Computed values

DFT-r2SCAN gives tetragonal LiCd2GaS4 (I-42m) (remark: with a line 81% as strong at 230 cm⁻¹) a position of the strongest Raman peak above 50 cm⁻¹ of 81 cm⁻¹.